Calculations on Ta in place of one N atom 2.4 Å below the N-terminated ε-TaN(10-11) surface (Ta relaxes off the site) with rev-vdW-DF2 (remark: this method missed its lab check on pure metals; metastable, as a structure with a displaced host atom lies over 1 eV lower; reference state: metastable, as a structure with a displaced host atom lies over 1 eV lower) yield an energy of the impurity at this site relative to the same kind of site 4.8 Å deep (negative means more stable here) of -2.13 eV.

With HSE06 on r2SCAN geometries (VASP), we obtain for interstitial Cu atom at an intrinsic stacking fault (ISF) on (111) in SiC (space group #216) (in the q = +1 charge state) (remark: not checked against measurements; uncertain by about 0.01 eV from the potential step across the fault) a minimum segregation energy over sites in the planar fault, for the side of the polar fault on which the defect has the lower energy, negative if bound to the fault of 0.335 eV and a minimum segregation energy over sites near the planar fault, for the side of the polar fault on which the defect has the lower energy, negative if bound to the fault of 0.012 eV.

Calculations on B substituting for one Al atom in the outermost atomic layer of Al-terminated NiAl(100) with rev-vdW-DF2 (remark: this method missed its lab check on pure metals) yield an energy of the impurity at this site relative to the same kind of site 5.7 Å deep (negative means more stable here) of -1.09 eV.

Calculations on fluorine on a nitrogen site at a coherent twin boundary on (111) passing through the cation plane in ZrN (space group #225) with PBEsol on r2SCAN geometries (remark: not checked against measurements; the reference site may not be converged) yield an E_seg at the site nearest the fault plane, negative for binding of 0.033 eV and a segregation energy at the lowest-energy site near the fault (negative = bound) of 0.033 eV.

With r2SCAN, we obtain for V substituting for Pt at the unstable stacking fault for 1/6[112̄] slip on (111) in Pt (space group #225) (remark: not checked against measurements; the reference site may not be converged) an E_seg at the site nearest the fault plane, negative for binding of 0.039 eV, a segregation energy at the lowest-energy site near the fault (negative = bound) of -0.045 eV and a change in fault energy per 1% of sites, estimated for a dilute random solid solution of -3.3 mJ/m².

Calculations on V substituting for Ta at the unstable stacking fault for 1/2[11̄1] slip on (110) in Ta (space group #229) with PBEsol on r2SCAN geometries (remark: not checked against measurements; this method finds another magnetic state) yield an E_seg at the near-fault site favoured by r2SCAN but not by this method, negative for binding of -0.012 eV.

With r2SCAN (VASP), we obtain for Na interstitial at the (111) CTB in GaP (space group #216) (rotational twin, charge state +1) (remark: not checked against measurements; uncertain by about 0.005 eV from the potential step across the fault) a minimum segregation energy over sites in the planar fault, for the side of the polar fault on which the defect has the lower energy, negative if bound to the fault of -0.537 eV.

Calculations on S on Al's site at the coherent twin boundary on (111) in Al (space group Fm-3m) with RPBE on rescaled r2SCAN geometries (VASP) (remark: not checked against measurements; a lower structure may be missing) yield an E_seg at the site nearest the fault plane, negative for binding of -0.197 eV.

With PBEsol on r2SCAN geometries, we obtain for Ca_Zn at the (111) intrinsic stacking fault in ZnS (space group #216) (in the q = 0 charge state) (remark: not checked against measurements) an E_seg at the site nearest the fault plane, negative for binding of -0.090 eV.

Calculations on a single Rh-for-Co substitution 0.1 Å under the mixed Co–Si termination of CoSi(100) with r2SCAN+rVV10 on rescaled rev-vdW-DF2 geometries (remark: the same calculation in rev-vdW-DF2 missed its lab check on pure metals; the slab may have a lower magnetic state) yield an energy of the impurity at this site relative to the same kind of site 4.3 Å deep (negative means more stable here) of -0.82 eV.

Calculations on Ga_Al at the (111) intrinsic stacking fault in AlN (space group #216) (in the q = 0 charge state) with HSE06 on r2SCAN geometries (VASP) (remark: not checked against measurements) yield an E_seg at the site nearest the fault plane, negative for binding of 0.063 eV and a segregation energy at the lowest-energy site near the fault (negative = bound) of 0.002 eV.

With r2SCAN, we obtain for Au substituting for Ti at the unstable stacking fault for 1/3[1̄21̄0] slip on (101̄0) in Ti (space group #194) (remark: not checked against measurements; this method probably overstates the magnetism) an E_seg at the site nearest the fault plane, negative for binding of -0.110 eV and a segregation energy at the lowest-energy site near the fault (negative = bound) of -0.323 eV.

With RPBE on rescaled rev-vdW-DF2 geometries, we obtain for a single Cu_N substitutional defect in the first atomic layer of TiN(100) (Cu moves off-site on relaxation) (remark: the same calculation in rev-vdW-DF2 missed its lab check on pure metals; reference state: run without spin, though it may be magnetic) an energy of the impurity at this site relative to the same kind of site 4.3 Å deep (negative means more stable here) of -2.80 eV.

Calculations on Mn_Ga at the (0001) extrinsic stacking fault in GaN (space group #186) (in the q = -1 charge state) with PBEsol on r2SCAN geometries (remark: not checked against measurements) yield a dopant segregation energy at the site closest to the fault plane, taken from the side of the polar fault with the lower dopant energy, negative values meaning segregation is favored of 0.126 eV and a minimum segregation energy over sites near the planar fault, for the side of the polar fault on which the defect has the lower energy, negative if bound to the fault of -0.014 eV.

Calculations on Ti in place of one Co atom in the top plane of the Co/Si-terminated CoSi2(110) surface with rev-vdW-DF2 (remark: this method missed its lab check on pure metals; reference state: metastable, as the impurity lies lower away from the site) yield an energy of the impurity at this site relative to the same kind of site 3.8 Å deep (negative means more stable here) of -1.62 eV.

With HSE06 on r2SCAN geometries (VASP), we obtain for N replacing Ge at the coherent twin interface with (111) twin plane in Ge (space group #227) (net charge 0, dopant plus its carrier, as at high doping levels) (remark: not checked against measurements; the cell has little or no gap) an E_seg at the site nearest the fault plane, negative for binding of -0.019 eV and a segregation energy at the lowest-energy site near the fault (negative = bound) of -0.055 eV.

With BEEF-vdW on rescaled rev-vdW-DF2 geometries, we obtain for a single Ag-for-Ti substitution 0.2 Å under the mixed Si–Ti termination of Ti₅Si₃(0001) (remark: the same calculation in rev-vdW-DF2 missed its lab check on pure metals; reference state: not fully relaxed) an energy of the impurity at this site relative to the same kind of site 5.1 Å deep (negative means more stable here) of -1.31 eV.

With PBEsol on r2SCAN geometries, we obtain for La replacing Re at the I_2 fault, (0001) plane, in Re (space group #194) (remark: not checked against measurements; the reference site may not be converged) an E_seg at the site nearest the fault plane, negative for binding of -0.397 eV.

Calculations on Pd in place of one Si atom 2.1 Å below the Sc-terminated ScSi(010) surface (axes c < a < b) with RPBE on rescaled rev-vdW-DF2 geometries (remark: the same calculation in rev-vdW-DF2 missed its lab check on pure metals; reference state: run without spin, though it may be magnetic) yield an energy of the impurity at this site relative to the same kind of site 5.4 Å deep (negative means more stable here) of -0.14 eV.

With PBEsol on rescaled r2SCAN geometries (VASP), we obtain for Zn replacing B at the coherent twin interface with (111) twin plane in BAs (space group #216) (rotational twin, charge state -1) (remark: not checked against measurements; uncertain by about 0.005 eV from the potential step across the fault) a dopant segregation energy at the site closest to the fault plane, taken from the side of the polar fault with the lower dopant energy, negative values meaning segregation is favored of -0.087 eV.